Within PBE+D3(BJ), Cl replacing O in trigonal SrSnCO (P3m1) (1 of 9 replaced) is found to have a computed widest gap near the Fermi level of 0.300 eV and a computed gap between filled and empty levels of 0.000 eV.
Pb replacing Ca in orthorhombic Ca<sub>2</sub>BiNbO<sub>6</sub> (Amm2) (1 of 8 replaced) was studied in HSE06 hybrid DFT, where its computed widest gap near the Fermi level equals 4.173 eV and its computed gap between filled and empty levels equals 4.173 eV.
MnTiO<sub>3</sub>-II was studied in DFT (PBE), where its computed widest gap near the Fermi level equals 1.069 eV and its computed gap between filled and empty levels equals 1.069 eV.
Within HSE06@PBE, Zn2SSe (P-4m2) is found to have a computed widest gap near the Fermi level of 2.754 eV and a computed gap between filled and empty levels of 2.754 eV.
A neutral Si self-interstitial in trigonal Si (P-3m1) (cell size N<sub>atoms</sub> = 36) was studied in HSEsol, where its computed widest gap near the Fermi level equals 0.625 eV, its computed gap between filled and empty levels equals 0.154 eV, its net spin moment of the cell equals 0.000 μB and its largest spin moment on one atom equals 0.000 μB. As measured, undoped Si (phase not stated) has a band gap of 1.12 eV (298 K, indirect, bulk).
N replacing S in orthorhombic In<sub>2</sub>SeS (Pmn2<sub>1</sub>) (N doping level: 12.5%) was studied in PBEsol+D3 (remark: doubtful: the k-points may have missed a band edge, or a crossing of bands), where its computed widest gap near the Fermi level equals 0.484 eV.
O replacing N (next to 3 Ge) in hexagonal Ge<sub>3</sub>Si<sub>3</sub>N<sub>8</sub> (P-6) (1 of 16 replaced) was studied in PBEsol0, where its computed widest gap near the Fermi level equals 3.862 eV and its computed gap between filled and empty levels equals 0.000 eV.
2H-MoTe2 (P63/mmc) was studied in MS2, where its computed widest gap near the Fermi level equals 0.777 eV and its computed gap between filled and empty levels equals 0.777 eV. When MoTe2 (P63/mmc) is measured, the band gap is 1.0 eV (indirect, bulk).
A neutral Mg vacancy (site 1 of 2) in Mg2Pb3SnS6 (P3m1) (36-atom cell) was studied in HSE06 hybrid DFT, where its computed widest gap near the Fermi level equals 0.951 eV and its computed gap between filled and empty levels equals 0.951 eV.
A neutral Sn-on-Pb antisite (8-fold site) in Pb3Ti2SnO9 (P4mm) (30-atom cell) was studied in DFT (PBEsol), where its computed widest gap near the Fermi level equals 0.960 eV and its computed gap between filled and empty levels equals 0.960 eV.
Within optB86b-vdW, monoclinic SiGe<sub>5</sub>N<sub>8</sub> (Pm) is found to have a computed widest gap near the Fermi level of 2.274 eV and a computed gap between filled and empty levels of 2.274 eV.
monoclinic Y<sub>2</sub>TaNbO<sub>8</sub> (C2) was studied in DFT (PBEsol), where its computed widest gap near the Fermi level equals 3.622 eV and its computed gap between filled and empty levels equals 3.622 eV.
A neutral Ti-on-Si antisite (site 4 of 4) in trigonal TiSiC<sub>2</sub> (P3m1) (cell size N<sub>atoms</sub> = 48) was studied in DFT (PBE), where its computed widest gap near the Fermi level equals 0.878 eV and its computed gap between filled and empty levels equals 0.878 eV.
Vanadium replacing W (site 1 of 3) in tetragonal W<sub>3</sub>MoO<sub>12</sub> (P4) (1 of 6 replaced) was studied in HSEsol, where its computed widest gap near the Fermi level equals 0.656 eV and its computed gap between filled and empty levels equals 0.000 eV.
C replacing Ge (site 3 of 3) in rhombohedral SnSi<sub>6</sub>Ge<sub>7</sub> (R3) (1 of 21 replaced) was studied in GFN1-xTB (tight binding), where its computed widest gap near the Fermi level equals 0.352 eV and its computed gap between filled and empty levels equals 0.352 eV.
Within r2SCAN+SOC, Te replacing As in orthorhombic Al<sub>3</sub>PAs<sub>2</sub> (Imm2) (1 of 10 replaced) is found to have a computed widest gap near the Fermi level of 1.735 eV and a computed gap between filled and empty levels of 0.000 eV.
SrC<sub>2</sub>-I was studied in HSEsol, where its computed widest gap near the Fermi level equals 2.858 eV and its computed gap between filled and empty levels equals 2.858 eV.
Within HSE06 hybrid DFT, tetragonal BaSrTi<sub>2</sub>O<sub>6</sub> (P4mm) is found to have a computed widest gap near the Fermi level of 3.300 eV and a computed gap between filled and empty levels of 3.300 eV. In experiments on Ba0.5Sr0.5TiO3 (alloy, Pm-3m), the optical gap is 3.96 eV (film).
tetragonal TiSi<sub>2</sub>C<sub>3</sub> (I-4m2) was studied in HSE03, where its computed widest gap near the Fermi level equals 1.438 eV and its computed gap between filled and empty levels equals 1.438 eV.
Within HSE06@PBE, trigonal W<sub>3</sub>MoSSe<sub>7</sub> (P3m1) is found to have a computed widest gap near the Fermi level of 1.165 eV and a computed gap between filled and empty levels of 1.165 eV.
Cd replacing Ga in tetragonal GaBP<sub>2</sub> (P-4m2) (1 of 8 replaced) was studied in rSCAN, where its computed widest gap near the Fermi level equals 0.425 eV and its computed gap between filled and empty levels equals 0.000 eV.
Within r2SCAN+D4, K5Cl4I (C2/m) is found to have a computed widest gap near the Fermi level of 4.160 eV and a computed gap between filled and empty levels of 4.160 eV.
A neutral Al-on-Ga antisite (site 3 of 5) in monoclinic Ga<sub>5</sub>AlN<sub>6</sub> (Cm) (cell size N<sub>atoms</sub> = 24) was studied in PBE0@PBE, where its computed widest gap near the Fermi level equals 4.376 eV and its computed gap between filled and empty levels equals 4.376 eV.
A neutral B vacancy in monoclinic CsRbB<sub>2</sub>C<sub>14</sub> (Cm) (cell size N<sub>atoms</sub> = 36) was studied in revPBE, where its computed widest gap near the Fermi level equals 1.075 eV and its computed gap between filled and empty levels equals 1.075 eV.